Computed values

At the GLLB-SC level, a sheet of PbSnS2 shows an orientationally averaged effective hole mass (harmonic average) of 0.439 m0.
At the PBEsol level, YScSi2O7 (C2) (+3.6% biaxial strain in the (001) plane) (remark: without LO-TO splitting) shows a maximum zone-center phonon frequency (no LO-TO splitting) of 998 1/cm.
According to MACE-MPA-0 (machine-learned potential), GaTa (Cmmm) (+1.5% uniaxial strain along [010]) (remark: without LO-TO splitting) has a maximum zone-center phonon frequency (no LO-TO splitting) of 200 1/cm.
According to RPBE, Cr2WMoN4 (Cm) (-2.4% biaxial strain in the (100) plane) has a computed band gap Eg of 0.00 eV.
At the PBE+D3(BJ) level, PbOS (P4/nmm, No. 129) (on the lattice of MoOS) shows a N(E) within ~0.2 eV of EF of 0.526 states/eV per atom.
According to LDA, RuTaTe4 (P2/m, No. 10) has a N(E) within ~0.2 eV of EF of 0.469 states/eV per atom.
At the r2SCAN level, ScTlS2 (P63/mmc) (-2% biaxial strain in the (10-10) plane) shows an E_strain of 6.945 meV/atom and a mean biaxial stress (tension positive) of -2.456 GPa.
According to optB88-vdW, WZrS2Te2 (P-6m2, No. 187) has a bulk modulus of 42 GPa.
At the PBEsol level, PbSnSeTe (P4/mmm, No. 123) (+2% uniaxial strain along [110]) shows an atomic volume of 30.6 Å³/atom.
According to r2SCAN+D3(BJ)-ATM, wurtzite BN (+0.8% biaxial strain in the (10-10) plane) has an E_strain of 2.462 meV/atom and a mean biaxial stress (tension positive) of 8.270 GPa.
At the revTPSS level, RuNi3CuAl5 (P4mm, No. 99) (remark: doubtful: it includes the strain energy of another functional's geometry) shows a formation energy of -0.59 eV/atom.
According to HSE06@PBE, Zn2SnGeO6 (R3) (+2% uniaxial strain along [0001]) has a computed minimum direct energy gap of 3.942 eV.
At the PBEsol level, ordered In0.5Ga0.5N (P-4m2, No. 115) (remark: doubtful: the gap is so narrow that the bands may be inverted) shows an orientationally averaged effective hole mass (harmonic average) of 0.108 m0.
According to LDA, TaNbO5 (Pm) (+2% uniaxial strain along [001], other dimensions held) (remark: doubtful) has an orientationally averaged effective hole mass (harmonic average) of 2.027 m0.
According to r2SCAN+D3(BJ), a two-dimensional structure of ordered GaSe0.25S0.75 has an orientationally averaged effective hole mass (harmonic average) of 3.800 m0.
At the rVV10 level, SbNiSe3 (C2/m, No. 12) (at 4.5 GPa) shows a lattice constant a of 6.693 Å, a cell parameter along the b axis of 11.28 Å, a lattice parameter c of 6.205 Å, a mass density of 6.364 g/cm3, a mean nearest-neighbour distance of 2.490 Å and an average distance from the Se site to the atoms in its nearest-neighbour shell of 2.512 Å.